When a neutral Cd monovacancy (VCd) (site 2 of 2) in ZnCd₂S₃ in Cmc2₁, no. 36 (simulation box of 24 atoms) is calculated with PBE, the mean outward shift of the defect site's first shell of neighbours is -0.060 Å and the largest shift of a host atom is 0.132 Å.